{"compound": "triclinic VWO4", "space_group": "P-1", "system": "gap: HSE06, wavelength: 633, thickness: 200", "method": "r²SCAN+U", "calculated Kane energy E_P of the lowest direct interband transition [eV]": 0.00}
{"compound": "triclinic Cs5TlSc2(BO3)4", "space_group": "P-1", "method": "DD-r²SCANH with spin-orbit coupling", "calculated band gap E_g [eV]": 5.9}